First-principles data

* 4H-SnS2 [P63mc]: r²SCAN+rVV10 phonon cutoff frequency 362 cm-1, ⟨ω_ph⟩ 213 cm-1, Debye characteristic temperature from the first moment of the phonon spectrum 408 K, largest phonon band gap 10 cm-1, ZPVE 39.5 meV per atom, heat capacity per unit mass at constant volume and 298 K 0.370 J/(g K)
* MgZnMnO4 [Imma]: r²SCAN+U rms atomic displacement of magnesium per Cartesian direction at 298 K 0.068 Å, rms atomic displacement of zinc per Cartesian direction at 298 K 0.073 Å, rms atomic displacement of manganese per Cartesian direction at 298 K 0.055 Å, rms atomic displacement of oxygen per Cartesian direction at 298 K 0.067 Å